Calculated properties

[ωB97X-D3(BJ)] gaseous CaCl⁺, singlet, cation of: calcium monochloride: Ca–Cl interatomic distance = 2.317 Å